Computed values

formula & symmetry & case & functional & remark & result \\
\hline
ordered Ga$_{0.5}$Al$_{0.5}$Sb & P$\bar{4}$m2, No. 115 & substitutional Y on the Ga site, ordered phase of the alloy, optimal growth conditions for incorporation, chemical potentials of -2.4 eV (Y) and 0 eV (Ga) relative to their elemental references & r²SCAN+rVV10 with HSE06 band edges & the defect may not keep this charge in a larger cell; not checked against measurements & defect formation energy at the valence band maximum (q = +1) 2.56 eV; defect formation energy at the valence band maximum (q = -1) 3.92 eV \\
extra Sr atom in phosphosilicate glass with one P to eight Si & - & ground-state site in each structural model, averaged over models & r²SCAN+rVV10 on r²SCAN geometries & not checked against measurements; the glass is a bond-switching model; a charge between them is left out, as it didn't stay on the guest & (0/+2) charge transition level above the VBM 3.30 eV \\
an O vacancy with added 2 H near the interface of Al2O3 on In0.5Ga0.5As(110) & - & 0.3 Å into the amorphous Al2O3 from interface 1, the upper (110) face of In0.5Ga0.5As against Al2O3 & hybrid DFT (HSE06) & one site in one model; shallow levels aren't counted; includes a wider rearrangement of the stack & stable charge state across the In$_{0.5}$Ga$_{0.5}$As band gap 2 e \\
cubic indium phosphide & F$\bar{4}$3m, No. 216 & substitutional Ta on the In site, net charge +2 e & DFT (r2SCAN) & - & P Bader charge averaged over 4 atoms located 2.4 Å from the center of the defect -0.95 e; In Bader charge averaged over 12 atoms located 4.2 Å from the center of the defect 0.83 e \\